InBa₃N in C2/m by r2SCAN => minimum anti-site pair energy 2.20 eV